Calculated properties

- (101) surface of α-cristobalite SiO2 with 4.9 Q³ silanols/nm², band of the O-H stretch of hydrogen-bonded OH bonded to Si (one mode per cell) at the reacting site before the step O-MoCl3(OH)* + H2O → O-MoCl2(OH)2* + HCl (earlier: MoCl5 binds at O-H and loses Cl as HCl, then H2O replaces the grafted group's Cl with OH, releasing HCl), 1.6 nm² cell: rev-vdW-DF2 (remark: such values missed their lab check in r2SCAN+rVV10) harmonic wavenumber 3491 cm-1